At the r2SCAN+U level, MnSe2O5 [Pbcn] shows a maximal altermagnetic spin-splitting energy of 0.28 eV, a mean altermagnetic spin-splitting energy ⟨ΔE⟩ of 0.051 eV and an altermagnetic (AM) stabilisation energy ΔE = min(E_non-AM) − min(E_AM) of 0.5 meV per magnetic atom.
At the r2SCAN+U level, CoF3 (cobaltic fluoride) [Imma] shows a maximal altermagnetic spin-splitting energy of 0.23 eV, a mean altermagnetic spin-splitting energy ⟨ΔE⟩ of 0.035 eV and an altermagnetic (AM) stabilisation energy ΔE = min(E_non-AM) − min(E_AM) of 22.5 meV per magnetic atom.
According to r2SCAN+U+rVV10, CsWCl6 (cesium hexachlorotungstate(V)) [C2/c] has a maximal altermagnetic spin-splitting energy of 0.21 eV, a mean altermagnetic spin-splitting energy ⟨ΔE⟩ of 0.058 eV and an altermagnetic (AM) stabilisation energy ΔE = min(E_non-AM) − min(E_AM) of 0.1 meV per magnetic atom.
According to r2SCAN+U, BiNiO3 (bismuth nickel oxide) [R3c] has a maximal altermagnetic spin-splitting energy of 0.12 eV, a mean altermagnetic spin-splitting energy ⟨ΔE⟩ of 0.031 eV and an altermagnetic (AM) stabilisation energy ΔE = min(E_non-AM) − min(E_AM) of 17.0 meV per magnetic atom.